Computed values

When As_Si in CoSi₂(111) (Si termination, depth 6.1 Å) is calculated with rev-vdW-DF2, the height of As relative to the top atomic plane of the clean surface is -6.07 Å, the deviation of the arsenic atom from the regular lattice position is 0.03 Å, the r(As–nearest Co) is 2.32 Å, the r(As–nearest Si) is 2.73 Å, the As Bader charge is -0.12 e and the maximum host-atom displacement is 0.07 Å.